Calculated properties

compound & functional & remark & enthalpy of reaction at 298 K [eV] \\
\hline
reaction W(CO)6(g) + 2 (CH3)3CNH2(g) → W(s) + 11/4 CH3C(CH2)CH3(g) + 3 CO2(g) + N2(g) & ωB97M-V with measured sublimation enthalpies & this method missed its lab check & -0.92 \\
reaction MoO2I2(g) + 2 NH3(g) → Mo(s) + H2(g) + I2(g) + N2(g) + 2 H2O(g) & ωB97M-V with measured sublimation enthalpies & this method missed its lab check & 0.12 \\
reaction 3 Al(CH3CH(CH2)CH3)3(g) + Ni(CH2CHCH2)2(g) → NiAl(s) + 2 Al(CH3CH(CH2)CH3)2(CH2CHCH2)(g) + 5 CH3C(CH2)CH3(g) + 5/2 H2(g) & CCSD(T) with measured sublimation enthalpies and rev-vdW-DF2's formation energy of the solid & - & 1.43 \\
reaction CoCp2(g) → Co(s) + 5/3 C6H6(g) & ωB97M(2) with measured sublimation enthalpies & the same calculation in ωB97M-V missed its lab check & -0.42 \\